[DFT (PBEsol)] ordered In0.5Ga0.5Se, two-dimensional (2D) nanosheet, +1% uniaxial strain along the shortest lattice vector (remark: doubtful): EA = 4.48 eV
[AM05] BiSb3Se6, two-dimensional (2D) nanosheet: EA = 4.84 eV
[HSE06@PBE] Pt3SeS5, two-dimensional (2D) nanosheet, +0.75% in-plane biaxial strain (remark: doubtful): EA = 4.47 eV
[hybrid DFT (HSE06)] GeSe, two-dimensional (2D) nanosheet, -1.5% in-plane biaxial strain: EA = 3.14 eV
[HSE06+D3(BJ)] ordered SnCdPI0.5Br0.5, two-dimensional (2D) nanosheet (remark: doubtful): EA = 4.11 eV
[DFT (PBEsol)] CdMg5O6, two-dimensional (2D) nanosheet (remark: doubtful): EA = 3.00 eV
[DFT (r2SCAN)] MgCdCl4, sheet: EA = 3.19 eV
[HSE06@PBE] GaS, two-dimensional (2D) nanosheet, -1.2% in-plane biaxial strain: EA = 3.35 eV
[DFT (PBEsol)] WS2, two-dimensional (2D) nanosheet, +2% in-plane biaxial strain: EA = 4.17 eV
[DFT (PBEsol)] MoTe2, two-dimensional (2D) nanosheet, +2.4% uniaxial strain along the shortest lattice vector: EA = 3.86 eV
[PBE+D3(BJ)] ordered Sn0.5Ge0.5Sb2Te4, two-dimensional (2D) nanosheet (remark: doubtful): EA = 4.64 eV
[DFT (r2SCAN)] InSe, two-dimensional (2D) nanosheet: EA = 4.27 eV
[DFT (PBEsol)] RbI, two-dimensional (2D) nanosheet: EA = 1.65 eV
[DFT (PBE)] ordered Bi2Se1.5S1.5, two-dimensional (2D) nanosheet (remark: doubtful): EA = 3.71 eV
[DFT (PBEsol)] GeBi2Te4, two-dimensional (2D) nanosheet, +2% in-plane biaxial strain (remark: doubtful): EA = 5.14 eV
[HSE06@PBE] ordered W0.5Mo0.5O3, two-dimensional (2D) nanosheet (remark: doubtful): EA = 6.30 eV
[DFT-LDA] ordered Hf0.5Zr0.5Se2, two-dimensional (2D) nanosheet, +1% uniaxial strain along the shortest lattice vector: EA = 5.35 eV
[DFT (PBE)] AsSbSTe2, two-dimensional (2D) nanosheet (remark: doubtful): EA = 5.36 eV
[DFT (PBE)] VS2, two-dimensional (2D) nanosheet, uniaxially strained by +1.5% along a shortest lattice vector, transverse dimensions unchanged: EA = 5.81 eV
[DFT-LDA] ordered MoS1.5Se0.5, two-dimensional (2D) nanosheet, +2.4% in-plane biaxial strain (remark: doubtful): EA = 5.07 eV
[PBE+D3] GaP, two-dimensional (2D) nanosheet: EA = 4.27 eV
[DFT-LDA] BiAs5Se2Te7, two-dimensional (2D) nanosheet, with the lattice vectors of BiSb5Se2Te7: EA = 5.28 eV
[DFT (PBEsol)] Sn2CO2, two-dimensional (2D) nanosheet, +3% in-plane biaxial strain: EA = 6.16 eV
[PBE0@PBE] MoS2, two-dimensional (2D) nanosheet: EA = 3.45 eV
[DFT (PBEsol)] Bi2SSeTe, two-dimensional (2D) nanosheet (remark: doubtful): EA = 5.03 eV
[hybrid DFT (HSE06)] HfSSe, two-dimensional (2D) nanosheet: EA = 4.81 eV
[optB86b-vdW] ScSbSe2Te, two-dimensional (2D) nanosheet (remark: doubtful): EA = 4.83 eV
[DFT-LDA] ordered W0.5Mo0.5Se2, two-dimensional (2D) nanosheet: EA = 3.90 eV
[SCAN] SnCdSSe, two-dimensional (2D) nanosheet, +0.8% in-plane biaxial strain (remark: doubtful): EA = 3.51 eV
[hybrid DFT (HSE06)] CdCl2, sheet, +2% uniaxial strain in its plane, at right angles to a shortest lattice vector: EA = 3.59 eV
[HSE06@PBE] ordered In0.5Ga0.5S, two-dimensional (2D) nanosheet (remark: doubtful): EA = 3.77 eV
[HSE03] BaBi2Te4, two-dimensional (2D) nanosheet: EA = 4.46 eV